r²SCAN predicts that K2TlInCl6 (R3) has a r2SCAN band gap before spin-orbit correction of 3.40 eV.